## CuCrTe2 (space group Fd-3m, No. 227)
r2SCAN meta-GGA results
volumetric mass density: 7.04 g/cm3
energy above the lowest-energy combination of other phases: 181 meV atom⁻¹
atomisation energy per atom: 3.15 eV per atom
density of states at the Fermi level: 0.37 per eV per atom